{"compound": "trigonal Ca₂MgS₃", "space_group": "#164", "system": "(112̄0) face, t_film = 9.7 Å", "method": "HISS", "theoretical band gap [eV]": 3.45}
{"compound": "CaZr4Zn5", "space_group": "P4/mmm", "method": "GAM", "theoretical band gap [eV]": 0.00}